{"compound": "hafnium", "space_group": "P6₃/mmc", "system": "dissolved Si", "method": "DFT-r2SCAN", "remark": "this method missed its lab check", "equilibrium activation energy of diffusion as an interstitial, from its most stable site [eV]": 2.40}
{"compound": "zirconium nitride", "space_group": "Fm3̄m", "system": "dissolved Pd, rich limits set by the pure elements or spontaneous vacancies, ignoring other compounds", "method": "DFT-r2SCAN", "remark": "not checked against measurements", "equilibrium activation energy of diffusion as an interstitial, from its most stable site (Zr-rich) [eV]": 6.27, "equilibrium activation energy of diffusion as an interstitial, from its most stable site (N-rich) [eV]": 7.25}
{"compound": "niobium disilicide", "space_group": "P6₂22", "system": "dissolved Ir, rich limits set by the pure elements or spontaneous vacancies, ignoring other compounds", "method": "DFT-r2SCAN", "remark": "not checked against measurements", "equilibrium activation energy of diffusion as an interstitial, from its most stable site (Nb-rich) [eV]": 3.51, "equilibrium activation energy of diffusion as an interstitial, from its most stable site (Si-rich) [eV]": 4.38}
{"compound": "dititanium nitride", "space_group": "P4₂/mnm", "system": "dissolved In, rich limits set by the pure elements or spontaneous vacancies, ignoring other compounds", "method": "PBEsol on r2SCAN geometries", "remark": "not checked against measurements; a lower, disordered structure isn't counted; this route is in doubt", "equilibrium activation energy of diffusion as an interstitial, from its most stable site (Ti-rich) [eV]": 2.86, "equilibrium activation energy of diffusion as an interstitial, from its most stable site (N-rich) [eV]": 5.07}
{"compound": "NbC", "space_group": "Fm-3m", "system": "dissolved Ni, rich limits set by the pure elements or spontaneous vacancies, ignoring other compounds", "method": "optB86b-vdW on r2SCAN geometries", "remark": "not checked against measurements; this route is in doubt", "equilibrium activation energy of diffusion as an interstitial, from its most stable site (Nb-rich) [eV]": 4.67, "equilibrium activation energy of diffusion as an interstitial, from its most stable site (C-rich) [eV]": 4.55}
{"compound": "TaN", "space_group": "P-62m", "system": "dissolved In, rich limits set by the pure elements or spontaneous vacancies, ignoring other compounds", "method": "optB86b-vdW on r2SCAN geometries", "remark": "not checked against measurements; may not be converged with the cell's size; this route is in doubt", "equilibrium activation energy of diffusion as an interstitial, from its most stable site (Ta-rich) [eV]": 10.15, "equilibrium activation energy of diffusion as an interstitial, from its most stable site (N-rich) [eV]": 12.83}
{"compound": "ditantalum nitride", "space_group": "P3̄1m", "system": "dissolved Be, rich limits set by the pure elements or spontaneous vacancies, ignoring other compounds", "method": "PBEsol on r2SCAN geometries", "remark": "not checked against measurements", "equilibrium activation energy of diffusion as an interstitial, from its most stable site (Ta-rich) [eV]": 3.62, "equilibrium activation energy of diffusion as an interstitial, from its most stable site (N-rich) [eV]": 3.85}
{"compound": "VN", "space_group": "P-6m2", "system": "dissolved Ti, rich limits set by the pure elements or spontaneous vacancies, ignoring other compounds", "method": "RPBE on r2SCAN geometries", "remark": "not checked against measurements; this route is in doubt", "equilibrium activation energy of diffusion as an interstitial, from its most stable site (V-rich) [eV]": 9.84, "equilibrium activation energy of diffusion as an interstitial, from its most stable site (N-rich) [eV]": 11.78}
{"compound": "MoN", "space_group": "Pnma", "system": "dissolved Fe, rich limits set by the pure elements or spontaneous vacancies, ignoring other compounds", "method": "DFT-r2SCAN", "remark": "not checked against measurements; the perfect host can distort, which makes this less sure; this route is in doubt", "equilibrium activation energy of diffusion as an interstitial, from its most stable site (Mo-rich) [eV]": 6.93, "equilibrium activation energy of diffusion as an interstitial, from its most stable site (N-rich) [eV]": 7.95}
{"compound": "NiSi2", "space_group": "Fm-3m", "system": "dissolved Mo, rich limits set by the pure elements or spontaneous vacancies, ignoring other compounds", "method": "optB86b-vdW on r2SCAN geometries", "remark": "not checked against measurements; this route is in doubt", "equilibrium activation energy of diffusion as an interstitial, from its most stable site (Ni-rich) [eV]": 5.11, "equilibrium activation energy of diffusion as an interstitial, from its most stable site (Si-rich) [eV]": 5.11}
{"compound": "cobalt disilicide", "space_group": "Fm3̄m", "system": "dissolved Os, rich limits set by the pure elements or spontaneous vacancies, ignoring other compounds", "method": "optB86b-vdW on r2SCAN geometries", "remark": "not checked against measurements", "equilibrium activation energy of diffusion as an interstitial, from its most stable site (Co-rich) [eV]": 2.75, "equilibrium activation energy of diffusion as an interstitial, from its most stable site (Si-rich) [eV]": 3.03}
{"compound": "hafnium carbide", "space_group": "Fm3̄m", "system": "dissolved Mg, rich limits set by the pure elements or spontaneous vacancies, ignoring other compounds", "method": "DFT-r2SCAN", "remark": "not checked against measurements", "equilibrium activation energy of diffusion as an interstitial, from its most stable site (Hf-rich) [eV]": 5.48, "equilibrium activation energy of diffusion as an interstitial, from its most stable site (C-rich) [eV]": 6.93}